DFT results

formula & symmetry & system & functional & result \\
\hline
greenockite (CdS) & - & (0001) biaxial strain, ε = +0.8% & LDA & energy difference ΔE with respect to the unstrained lattice 0.828 meV per atom; mean biaxial stress (tension positive) 0.823 GPa \\
In3P2As & C222 & +1.5% uniaxial strain along [010] & PBE & energy difference ΔE with respect to the unstrained lattice 1.023 meV per atom; stress along the uniaxial loading direction (positive for tension) 0.792 GPa \\
Co$_3$Fe$_3$Ni$_5$Pt & Pm, #6 & +2.4% uniaxial strain parallel to [001] & EAM (force field) & energy difference ΔE with respect to the unstrained lattice 2.168 meV per atom; stress along the uniaxial loading direction (positive for tension) 2.544 GPa \\
stannite-type CdCu$_2$Se$_4$Sn & - & (001) biaxial strain, ε = -2.4% & r2SCAN & energy difference ΔE with respect to the unstrained lattice 5.806 meV per atom; mean biaxial stress (tension positive) -1.615 GPa \\
SiGe & Cm & +1.5% uniaxial strain along [100] & PET-OMat-S (machine-learned potential) & energy difference ΔE with respect to the unstrained lattice 2.308 meV per atom; stress along the uniaxial loading direction (positive for tension) 2.069 GPa \\
CrB-type BV & Cmcm, #63 & (001) biaxial strain, ε = +0.75% & PET-OMat-S (machine-learned potential) & energy difference ΔE with respect to the unstrained lattice 2.020 meV per atom; mean biaxial stress (tension positive) 4.659 GPa \\
CdClHgP & Pmm2, #25 & (010) biaxial strain, ε = +1.2% & PBE+D3(BJ) & energy difference ΔE with respect to the unstrained lattice 1.547 meV per atom; mean biaxial stress (tension positive) 0.736 GPa \\
NbP & I4$_1$md, #109 & -2% uniaxial strain parallel to [110] & PET-OMAD-S (machine-learned potential) & energy difference ΔE with respect to the unstrained lattice 6.722 meV per atom; stress along the uniaxial loading direction (positive for tension) -6.851 GPa \\